Simulation summary

compound  theory  remark  result
trigonal Ta<sub>2</sub>C(10-10) on an orthorhombic LaLuO<sub>3</sub>(111) substrate  r²SCAN+rVV10  this method failed a lab check: work of separation  work per unit area to separate the interface into two free surfaces 2.30 J/m^2
hexagonal Mg(0001) on a cubic ThTe(100) substrate, lattice match 4  r²SCAN+rVV10  -  work per unit area to separate the interface into two free surfaces 1.95 J/m^2; shortest interfacial contact distance 3.18 Å; work function of Mg minus that of ThTe -0.101 eV
rhombohedral TeO<sub>3</sub>(0001) on an orthorhombic BaCu<sub>2</sub>Se<sub>2</sub>(001) substrate  r²SCAN+rVV10  -  work per unit area to separate the interface into two free surfaces 2.69 J/m^2; shortest interfacial contact distance 1.74 Å; interface dipole 3.44 eV
cubic Cs<sub>2</sub>TeCl<sub>6</sub>(100) on a HfO<sub>2</sub>(010) (Pbca) substrate  r²SCAN+rVV10  -  work per unit area to separate the interface into two free surfaces 0.366 J/m^2; shortest interfacial contact distance 2.77 Å; interface dipole -3.07 eV